DFT results

- dinickel boride (No. 140), ε_[001] = +2.4%, uniaxial: r2SCAN density of states within about 0.2 eV of the Fermi level 0.558 states/eV per atom, energy relative to the unstrained cell 4.344 meV/atom, uniaxial stress, positive in tension 6.826 GPa
- CaZnGa2Al (No. 119): BLYP density of states within about 0.2 eV of the Fermi level 0.236 states/eV per atom
- NbW3Ti2C3 (No. 156): revTPSS density of states within about 0.2 eV of the Fermi level 0.441 states/eV per atom
- MoCo (No. 123), -1% equibiaxial strain in (001): BEEF-vdW density of states within about 0.2 eV of the Fermi level 0.658 states/eV per atom, mean Fermi velocity 5.326 10⁵ m/s, energy relative to the unstrained cell 3.852 meV/atom, mean in-plane stress, positive in tension -4.519 GPa
- HfPb2 (No. 129): revTPSS density of states within about 0.2 eV of the Fermi level 0.707 states/eV per atom
- V4TiC4 (No. 87): r2SCAN density of states within about 0.2 eV of the Fermi level 0.552 states/eV per atom
- W2IrPt (No. 123): MS-B86bl density of states within about 0.2 eV of the Fermi level 0.481 states/eV per atom, mean Fermi velocity 5.685 10⁵ m/s
- RuRh2Ag (No. 156): PBEsol density of states within about 0.2 eV of the Fermi level 1.346 states/eV per atom, mean Fermi velocity 3.006 10⁵ m/s, shear modulus (Hill average) 84.41 GPa, Young's modulus (Hill average) 226.2 GPa, elastic constant C11 403.8 GPa, elastic constant C12 169.0 GPa
- TaNb2W2Ru (No. 65): PBEsol density of states within about 0.2 eV of the Fermi level 0.809 states/eV per atom, shear modulus (Hill average) 87.37 GPa, Young's modulus (Hill average) 235.2 GPa, Drude plasma energy (mean over directions) 5.647 eV, resistivity times mean free path, ρλ (mean over directions) 8.995 10⁻¹⁶ Ω m², Poisson's ratio (Hill average) 0.346
- NiBi2 (C2/m), at 1.5 GPa: LDA (VWN) density of states within about 0.2 eV of the Fermi level 0.460 states/eV per atom
- La3CaAu (No. 221): PBEsol density of states within about 0.2 eV of the Fermi level 2.539 states/eV per atom, shear modulus (Hill average) 4.36 GPa, Young's modulus (Hill average) 12.60 GPa, elastic constant C11 54.43 GPa, elastic constant C12 30.64 GPa, elastic constant C44 1.88 GPa
- Ti2MoGa (No. 123): WC density of states within about 0.2 eV of the Fermi level 0.657 states/eV per atom, mean Fermi velocity 3.588 10⁵ m/s